{"compound": "PbSi4C7", "space_group": "P-6, no. 174", "method": "GFN1-xTB (tight binding)", "hole effective mass (harmonic mean over directions) [m_0]": 0.441}